First-principles data

Formula & System & Method & Remark & Result \\
\hline
a-Ga-Zn-O (cation ratio Ga:Zn = 1:2) & Zn atom (bonded to 4 O at 1.90 to 2.09 Å), pristine, quenched model 5 & r2SCAN & such values missed their lab check; a learned potential made the glass & quadrupole coupling C_Q of ⁶⁷Zn 26.4 MHz; field-gradient asymmetry η 0.47 \\
amorphous In-Ga-Zn-O (In:Ga:Zn = 2:3:1) & Zn atom (with a share of the trapped electrons; neighbours O at 1.95, 1.96 and 2.34 Å; nearest metal In at 2.53 Å; 0.93 Å from the defect) at an O vacancy with one H 2.9 Å away (charge -1; as H on metal; the missing O was bonded to 2 In and 2 Ga; the metals nearest to the vacant site are Zn at 0.9 Å, In at 2.2 Å, In at 2.4 Å, Ga at 2.6 Å and Zn at 3.4 Å) & r2SCAN & such values missed their lab check; a learned potential made the glass; metals trap two of the electrons, and in HSE06 such forms are almost never as stable as charge +1; the sign means little, as η is near 1 & quadrupole coupling C_Q of ⁶⁷Zn -31.6 MHz; field-gradient asymmetry η 0.97 \\
amorphous Ga-Zn oxide (Ga:Zn = 2:1) & Zn atom (with a share of the trapped electrons; neighbours O at 1.91 and 1.96 Å; nearest metal Ga at 2.32 Å; 1.83 Å from the defect) at an O vacancy holding one H (charge -1; as H on metal; the missing O was bonded to 2 Ga and 1 Zn; nearest metals Ga at 1.4 Å, Zn at 1.8 Å, Ga at 2.2 Å, Ga at 3.1 Å and Ga at 3.2 Å) & LAK on r2SCAN geometries & such values missed their lab check; a learned potential made the glass; metals trap two of the electrons & quadrupole coupling C_Q of ⁶⁷Zn 45.3 MHz; field-gradient asymmetry η 0.53 \\
a-In-Zn-O (cation ratio In:Zn = 1:5) & Zn atom (bonded to 5 O; 3.86 Å from the defect) at an O vacancy holding one H (charge +1; as H on metal; the missing O was bonded to 4 Zn; nearest metals Zn at 1.9 Å, Zn at 2.0 Å, Zn at 2.1 Å, Zn at 2.1 Å and Zn at 3.5 Å) & HSE06 on r2SCAN geometries & such values missed their lab check; a learned potential made the glass & quadrupole coupling C_Q of ⁶⁷Zn 10.7 MHz \\
amorphous In-Ga-Zn oxide (In:Ga:Zn = 1:3:2) & Zn atom (bonded to 4 O at 1.93 to 2.00 Å), defect-free, quenched sample 6 & r2SCAN & such values missed their lab check; a learned potential made the glass & quadrupole coupling C_Q of ⁶⁷Zn 22.0 MHz; field-gradient asymmetry η 0.59 \\
a-In-Zn-O (cation ratio In:Zn = 1:3) & Zn atom (neighbours O at 1.99, 2.01 and 2.06 Å; H at 1.56 Å; nearest metal Zn at 2.88 Å; 1.56 Å from the defect) at interstitial H (charge -1; as H on metal; nearest metals Zn at 1.6 Å, Zn at 2.4 Å, Zn at 2.4 Å, Zn at 2.7 Å and Zn at 3.2 Å) & HSE06 on r2SCAN geometries & such values missed their lab check; a learned potential made the glass; usually not the lowest form at this charge; includes a lasting rearrangement of the glass & quadrupole coupling C_Q of ⁶⁷Zn -27.8 MHz; field-gradient asymmetry η 0.68 \\
amorphous In-Ga-Zn-O (In:Ga:Zn = 2:1:3) & Zn atom (bonded to 4 O; 3.55 Å from the defect) at an O vacancy holding one H (charge +1; as H on metal; the missing O was bonded to 3 In; nearest metals In at 2.1 Å, In at 2.2 Å, In at 2.6 Å, Ga at 2.7 Å and Ga at 3.2 Å) & HSE06 on r2SCAN geometries & such values missed their lab check; a learned potential made the glass & quadrupole coupling C_Q of ⁶⁷Zn 27.3 MHz \\
a-Ga-Zn-O (cation ratio Ga:Zn = 1:5) & Zn atom (bonded to 4 O; 2.57 Å from the defect) (the lower in coupling of 2 such) at interstitial H (charge +1; as a hydroxyl; nearest metals Zn at 2.3 Å, Zn at 2.3 Å, Zn at 2.5 Å, Zn at 2.6 Å and Zn at 2.6 Å) & HSE06 on r2SCAN geometries & such values missed their lab check; a learned potential made the glass & quadrupole coupling C_Q of ⁶⁷Zn 26.4 MHz \\
amorphous In-Ga-Zn oxide (In:Ga:Zn = 1:3:6) & Zn atom (bonded to 4 O; to 5 O without the defect; 2.31 Å from the defect) at an O vacancy holding one H (charge +1; as H on metal; the missing O was bonded to 1 Ga and 3 Zn; nearest metals Ga at 1.8 Å, Zn at 2.0 Å, Zn at 2.3 Å, Zn at 2.8 Å and Ga at 3.4 Å) & LAK on r2SCAN geometries & such values missed their lab check; a learned potential made the glass; the sign means little, as η is near 1 & quadrupole coupling C_Q of ⁶⁷Zn -39.9 MHz \\
amorphous In-Ga-Zn-O (In:Ga:Zn = 1:2:1) & Zn atom (bonded to 4 O; 3.93 Å from the defect) at an O vacancy holding one H (charge -1; as H on metal; the missing O was bonded to 2 In and 1 Ga; nearest metals Zn at 1.6 Å, Ga at 1.7 Å, In at 2.3 Å, In at 2.5 Å and In at 3.7 Å) & LAK on r2SCAN geometries & such values missed their lab check; a learned potential made the glass; metals trap two of the electrons, and in HSE06 such forms are almost never as stable as charge +1 & quadrupole coupling C_Q of ⁶⁷Zn 18.5 MHz \\
a-Ga-Zn-O (cation ratio Ga:Zn = 1:1) & Zn atom (bonded to 4 O at 1.88 to 2.10 Å), pristine, quenched model 8 & r2SCAN & such values missed their lab check; a learned potential made the glass & quadrupole coupling C_Q of ⁶⁷Zn -27.1 MHz; field-gradient asymmetry η 0.56 \\
amorphous In-Ga-Zn-O (In:Ga:Zn = 3:1:1) & Zn atom (bonded to 4 O; 3.41 Å from the defect) at an O vacancy (charge +2; the missing O was bonded to 2 In and 1 Ga; nearest metals Ga at 2.1 Å, In at 2.2 Å, In at 2.3 Å, In at 3.1 Å and Zn at 3.4 Å) & HSE06 on r2SCAN geometries & such values missed their lab check; a learned potential made the glass & quadrupole coupling C_Q of ⁶⁷Zn 35.4 MHz \\